Simulation summary

At the the study of adsorption in HSE06+D4 (starting from r2SCAN's structures) level, an AlGeMo(1 1 1) slab [F222] (remark: on one of two sides that nearly tie) shows an E_ads of CO (HSE06+D4) of -1.75 eV. At the the study of adsorption in HSE06+D4 (starting from r2SCAN's structures) level, the (110) surface of chalcopyrite CdGeP2 [I-42d] shows an E_ads of CO (HSE06+D4) of -0.36 eV. At the the study of adsorption in HSE06+D4 (starting from r2SCAN's structures) level, a GeHg2P4Si(1 1 0) slab [I-4] shows an E_ads of CO (HSE06+D4) of -0.22 eV. At the the study of adsorption in HSE06+D4 (starting from r2SCAN's structures) level, the (0001) surface of ilmenite-type ZnTiO3 [R-3] shows an E_ads of CO (HSE06+D4) of -0.39 eV, an E_ads of H2O (HSE06+D4) of -0.79 eV and an E_ads(CO) − E_ads(H2O) (HSE06+D4) of 0.39 eV. According to the study of adsorption in HSE06+D4 (starting from r2SCAN's structures), an As3Cd4Rb(10-14) slab [R-3m] has an E_ads of CO (HSE06+D4) of -0.19 eV. At the the study of adsorption in HSE06+D4 (starting from r2SCAN+rVV10's structures) level, an In3PS3(1 0 0) slab [Pmn2_1] shows an E_ads of CO (HSE06+D4) of -0.45 eV. At the the study of adsorption in HSE06+D4 (starting from r2SCAN's structures) level, a NiS4Y5(3 1 -2) slab [C2/m] shows an E_ads of CO (HSE06+D4) of -2.39 eV. At the the study of adsorption in HSE06+D4 (starting from r2SCAN's structures) level, the (112) surface of Na2UGeO6 [P42/m] shows an E_ads of CO (HSE06+D4) of -0.28 eV. At the the study of adsorption in HSE06+D4 (starting from r2SCAN's structures) level, a GaInTe3(0 1 0) slab [Cc] (slab: large) shows an E_ads of CO (HSE06+D4) of -0.43 eV. According to the study of adsorption in HSE06+D4 (starting from r2SCAN's structures), a C5Zr8(0001) slab [R-3m] has an E_ads of CO (HSE06+D4) of -3.87 eV. At the the study of adsorption in HSE06+D4 (starting from r2SCAN's structures) level, an Ag2CdS3SeSi(0 1 0) slab [Cm] shows an E_ads of CO (HSE06+D4) of -0.46 eV. According to the study of adsorption in HSE06+D4 (starting from r2SCAN+rVV10's structures), the (100) surface of orthorhombic MgSiN2 [Pna21] has an E_ads of CO (HSE06+D4) of -0.97 eV. According to the study of adsorption in HSE06+D4 (starting from r2SCAN's structures), an O6S2SrZn(0 1 1) slab [P2_1/c] (slab: large) has an E_ads of CO (HSE06+D4) of -0.43 eV. At the the study of adsorption in HSE06+D4 (starting from r2SCAN+rVV10's structures) level, the (100) surface of MgP2 [Pna21] shows an E_ads of CO (HSE06+D4) of -0.51 eV. According to the study of adsorption in HSE06+D4 (starting from r2SCAN's structures), the (10-14) surface of Sc2CSe [R-3m] (slab: large) has an E_ads of CO (HSE06+D4) of -1.91 eV. At the the study of adsorption in HSE06+D4 (starting from r2SCAN's structures) level, a B19 IrMo(1 0 0) slab shows an E_ads of CO (HSE06+D4) of -2.44 eV. At the the study of adsorption in HSE06+D4 (starting from r2SCAN+rVV10's structures) level, an Al2SeTe2(1 1 0) slab [Imm2] shows an E_ads of CO (HSE06+D4) of -0.73 eV. At the the study of adsorption in HSE06+D4 (starting from r2SCAN's structures) level, an AlCa3Sb3(1 0 0) slab [Pnma] shows an E_ads of CO (HSE06+D4) of -0.48 eV. At the the study of adsorption in HSE06+D4 (starting from r2SCAN+rVV10's structures) level, a Bi4S3Te3(11-20) slab [R3m] shows an E_ads of CO (HSE06+D4) of -0.29 eV. According to the study of adsorption in HSE06+D4 (starting from r2SCAN+rVV10's structures), a Cl6RbU(11-20) slab [R-3] has an E_ads of CO (HSE06+D4) of -0.05 eV. At the the study of adsorption in HSE06+D4 (starting from r2SCAN's structures) level, a titanium(IV) carbonate(0 0 1) slab [P2_1/c] shows an E_ads of CO (HSE06+D4) of -0.21 eV. According to the study of adsorption in HSE06+D4 (starting from r2SCAN+rVV10's structures), a Cl15Li2MnZr6(1 0 0) slab [I4/mmm] has an E_ads of CO (HSE06+D4) of -0.43 eV. At the the study of adsorption in HSE06+D4 (starting from r2SCAN's structures) level, the (100) surface of CuInSiTe4 [I-4] shows an E_ads of CO (HSE06+D4) of -0.79 eV. According to the study of adsorption in HSE06+D4 (starting from r2SCAN's structures), an As3KSi3(0 1 0) slab [Pbam] has an E_ads of CO (HSE06+D4) of -0.17 eV. At the the study of adsorption in HSE06+D4 (starting from r2SCAN's structures) level, an AlBeLa3S7(10-10) slab [P6_3] shows an E_ads of CO (HSE06+D4) of -0.63 eV. At the the study of adsorption in HSE06+D4 (starting from r2SCAN's structures) level, the (10-11) surface of CaCd2Sb2 [P-3m1] shows an E_ads of CO (HSE06+D4) of -0.50 eV. According to the study of adsorption in HSE06+D4 (starting from r2SCAN's structures), the (100) surface of pyrite-type MgSe2 [Pa-3] has an E_ads of CO (HSE06+D4) of -0.52 eV. At the the study of adsorption in HSE06+D4 (starting from r2SCAN's structures) level, a Ge4LuZr5(1 3 1) slab [Amm2] shows an E_ads of CO (HSE06+D4) of -3.048 eV. At the the study of adsorption in HSE06+D4 (starting from r2SCAN's structures) level, the (112) surface of PrPaO4 [I41/amd] shows an E_ads of CO (HSE06+D4) of -0.33 eV. At the the study of adsorption in HSE06+D4 (starting from r2SCAN's structures) level, a MoTi2Zn(0 0 1) slab [P4/mmm] shows an E_ads of CO (HSE06+D4) of -3.54 eV. According to the study of adsorption in HSE06+D4 (starting from r2SCAN's structures), a CrO6TaTi(1 1 0) slab [P4_2nm] has an E_ads of CO (HSE06+D4) of -0.91 eV. According to the study of adsorption in HSE06+D4 (starting from r2SCAN's structures), the (100) surface of rock-salt ZrN [Fm-3m] has an E_ads of CO (HSE06+D4) of -1.118 eV.